Computed values

m-hafnium dioxide, interstitial F (F_i), total magnetic moment 1 μB for q = 0 and 0 μB for q = -1, metastable configuration at q = 0; HSE; generalized coordinate change ΔQ, charge states 0/-1 3.45 amu^½ Å; maximum ionic displacement between the 0 and -1 charge states 0.26 Å
β-trisilicon tetranitride [P63/m, no. 176], substitutional Rh on the Si site (RhSi), total magnetic moment 3 μB for q = -2 and 2 μB for q = -3, metastable configuration at q = -3; HSE (remark: one charge is never the lowest (negative U)); generalized coordinate change ΔQ, charge states -2/-3 5.27 amu^½ Å; maximum ionic displacement between the -2 and -3 charge states 0.57 Å
quartz (silicon(IV) oxide) [P3221, no. 154], substitutional S on the O site complexed with the O vacancy (SO–VO), total magnetic moment 1 μB for q = -1 and 0 μB for q = -2, metastable configuration at q = -1; DD-r2SCAN (remark: the same atoms are lower as another defect; it has rearranged away from the named sites); generalized coordinate change ΔQ, charge states -1/-2 11.06 amu^½ Å; maximum ionic displacement between the -1 and -2 charge states 1.03 Å
monoclinic ZrO2 [P21/c], Re on Zr's site, net spin 2 μB at charge +1 and 3 μB at charge 0; HSE; generalized coordinate change ΔQ, charge states +1/0 4.19 amu^½ Å; maximum ionic displacement between the +1 and 0 charge states 0.44 Å